DFT results

r²SCAN predicts that an O atom (neighbours Zn at 1.94 Å (which has 5 O), Zn at 2.06 Å (4 O), In at 2.08 Å (5 O), In at 2.17 Å (5 O)) in InGaZnO$_4$ with an amorphous structure (defect-free, melt-quenched sample 1) (remark: not checked against measurements; a learned potential made the glass) has an initial-state chemical shift of the O 1s binding energy from its mean in the defect-free film of 0.08 eV.